Compound  Symmetry  Functional  Result
Mg₄In₃Cd  #123  AM05  volume 22 Å³/atom
C₂H₆Cl₅SeTa  #36  vdW-DF-cx  theoretical band gap 2.3 eV